Computed values

Formula, Case, Method, Remark, C_Q (e²qQ/h) of ¹⁷O [MHz]
low-density amorphous InGaZnO₄ (5.53 g/cm³), "O atom (bonded to 3 In; 3.86 Å from the defect) at an O vacancy (charge +2; the missing O was bonded to 3 In; nearest metals In at 2.3 Å, In at 2.4 Å, In at 3.0 Å, Ga at 3.5 Å and In at 3.6 Å)", HSE06 on r²SCAN geometries, such values missed their lab check; a learned potential made the glass; includes a lasting rearrangement of the glass, 4.90